Within DFT-PBE, Al on the Ge site (Al_Ge) in tetragonal WMoGeSi₃ (P4mm) (substituted fraction x = 1/4) is found to have a substitution energy of -0.59 eV. Cl on the S site (Cl_S) (site 2 of 3) in trigonal TaPtS₃Se (P3m1) (substituted fraction x = 1/12) was studied in PET-MAD-S 1.6 (machine-learned potential) (remark: doubtful: it includes the strain energy of another functional's geometry), where its substitution energy equals 0.50 eV.